TaVNbRu [Imma] was studied in PBEsol, where its longitudinal speed of sound in a polycrystal equals 5.613 km/s, its transverse speed of sound in a polycrystal equals 2.921 km/s and its elastic Debye temperature equals 392.2 K.

tetragonal Ti6Ru2Zn3Cd [I4mm] was studied in PBEsol, where its longitudinal speed of sound in a polycrystal equals 5.706 km/s, its transverse speed of sound in a polycrystal equals 3.031 km/s and its elastic Debye temperature equals 407.2 K.

Within HISS, monoclinic Mg2CoZn2Cu [C2/m] is found to have a longitudinal speed of sound in a polycrystal of 5.262 km/s, a transverse speed of sound in a polycrystal of 2.880 km/s and an elastic Debye temperature of 391.1 K.

Within PBEsol, Hf2ZrSe4S2 [Cm] is found to have a longitudinal speed of sound in a polycrystal of 3.666 km/s, a transverse speed of sound in a polycrystal of 2.204 km/s and an elastic Debye temperature of 252.3 K.